Computed values

clean Si(001)-2×1, band of the antisymmetric B-H stretch of BH2 bonded to Si (one mode per cell) at the reacting site after the step BH3(g) → BH2* + H* (at the two atoms of one dimer (bare Si and bare Si)), 2.4 nm² cell by rev-vdW-DF2 (remark: the product may have lower forms) -> mean length of the stretching bonds 1.201 Å
α-cristobalite SiO2(101) terminated by 4.9 non-geminal single silanol groups per nm², reaction O-H* + SiMe3Cl + MeNH2 → O-SiMe3* + MeNH2·HCl (first ligand exchange), 1.63 nm² cell by ωB97M-V//r2SCAN+rVV10 (remark: not checked against measurements) -> co-adsorption energy of both molecules before reaction (negative if bound) -1.36 eV, reaction energy (from the separated reactants to the separated products) -0.71 eV, reaction energy (from the separated reactants to the separated products, at the best site found) -0.78 eV, reaction energy (from the separated reactants to the adsorbed products, before desorption) -2.21 eV, desorption energy of the gaseous product 1.50 eV